Computed values

formula & space group & case & method & ¹⁷O hyperfine coupling (A$_{xx}$ + A$_{yy}$ + A$_{zz}$)/3 [MHz] & ¹⁷O dipolar hyperfine coupling T (A∥ = a$_{iso}$ + 2T) [MHz] & ¹⁷O quadrupole coupling constant [MHz] & integrated spin magnetization in the atom's Voronoi volume [electrons] \\
\hline
quartz (silicon dioxide) & P3$_2$21 & substitutional P on the O site, charge 0, spin 1/2, about C1 symmetry, nucleus: O with 2 Si at 1.62 Å, 2.99 Å from the atom with the most spin & DD-PBE0 on HSE06 geometries & -4.33 & -3.17 & -5.22 & 0.019 \\